DFT results

DFT-r2SCAN predicts that digallium pentatelluride(100) (No. 87) has a valence band maximum below the vacuum level of 5.67 eV.

DFT-r2SCAN predicts that ScMgAl2 (P4/mmm) has a rigidity modulus of 66 GPa and a Young's modulus of elasticity of 153 GPa.

DFT-r2SCAN gives scandium iridium oxide (Sc₂IrO₆) (No. 136) a bulk modulus B_0 of 195 GPa.

DFT-HSE06 gives CaZr(BO3)2 (R-3) a formation energy from the elements of -3.05 eV per atom.

r2SCAN+rVV10 predicts that niobium rhodium telluride (Nb₄Rh₂Te₁₃) (No. 12) has a mass density of 6.98 g/cc, an energy relative to competing phases of 43 meV per atom, a cohesive energy per atom of 4.22 eV per atom and a D(E_F) of 0.17 per eV per atom.

DFT-r2SCAN predicts that NaCaYCdF8 (Pmmm) has a bulk modulus B_0 of 89 GPa.

DFT-r2SCAN predicts that dolomite-type SrSn(BO₃)₂ has an energy separation to the next conduction band at the CBM of 2.84 eV, a minimum splitting between the top two valence bands near the VBM of 0.08 eV, a smallest principal effective mass of holes of 2.90 m_0, a m_h* along the heaviest direction of 9.20 m_0, an abs(E_v↑ − E_v↓) of 0.00 eV and a splitting between the top two valence bands at the VBM of 0.34 eV.

DFT-r2SCAN predicts that Ba₅Mg₄Au₄ intermetallic (No. 87) has a formation energy from the elements of -0.52 eV per atom.

r2SCAN+rVV10 predicts that thallium calcium chloride (No. 63) has a rigidity modulus of 12 GPa and a Young's modulus of elasticity of 32 GPa.

r2SCAN+rVV10 predicts that rock-salt scandium antimonide (spin-paired calculation) has a computed bandgap of 0.00 eV.

r2SCAN+rVV10 predicts that the (010) surface of plutonium telluride (PuTe₃) (No. 63) has a surface formation energy of 0.18 J/m^2.

DFT-r2SCAN predicts that vanadium manganese germanide (V₆MnGe) (No. 200) has a V/N of 13.1 Å³ per atom.

r2SCAN+rVV10 gives Hg4 Se3 Te1(210) (No. 31) (remark: perhaps lowered by a distortion) a surface formation energy of 0.24 J/m^2.

G₀W₀@r2SCAN predicts that Ge1 O4 Sn1 (No. 65) has a computed QP gap at the G0W0 level of 3.55 eV.

DFT-r2SCAN predicts that Hf3Zn3C (Fd-3m) has a V/N of 15.6 Å³ per atom.

DFT-PBEsol gives nickel germanide (Ni₅Ge₂) (No. 185) a magnetic moment per atom of 0.00 Bohr magnetons per atom.

r2SCAN+rVV10, against HSE06's band edges gives the point defect Hᵢ in tetragonal LaBiOS₂ a defect formation energy of interstitial hydrogen in the +1 charge state for E_F at the top of the valence band of -0.63 eV.

DFT-r2SCAN predicts that lithium platinum arsenide (Li₃Pt₃As₂) (No. 63) has a bulk modulus B_0 of 95 GPa.

DFT-r2SCAN gives the (112) surface of CaAg₅In intermetallic (No. 119) a surface formation energy of 0.83 J/m^2.

r2SCAN, against HSE06's band edges predicts that the point defect Y_Ti in barium strontium titanium oxide (Ba₇SrTi₈O₂₄) (No. 107) has an E_A − E_V of 0.38 eV and a deepest defect transition level, from the nearer of the VBM and CBM of 0.38 eV.

r2SCAN+rVV10 gives Ti₂VIn intermetallic (No. 123) a computed bandgap of 0.00 eV.

a search for hops corrected in HSE06 (with a learned potential, which alone relaxed some or all structures) predicts that Ca2MnTaO6 (P21/m) (ion: Cu, by: interstitial, directions: 1) has a HSE06-calculated migration energy E_m of Cu_i along the easiest route of 1.09 eV.

r2SCAN+rVV10 predicts that Ag1 Au1 Ga2 Se2 Te2 (No. 5) has a magnetic moment per atom of 0.00 Bohr magnetons per atom.

DFT-r2SCAN gives SrMg₂Rh intermetallic (No. 63) a mass density of 4.06 g/cc, an energy relative to competing phases of -3 meV per atom, a cohesive energy per atom of 2.99 eV per atom and a D(E_F) of 0.48 per eV per atom.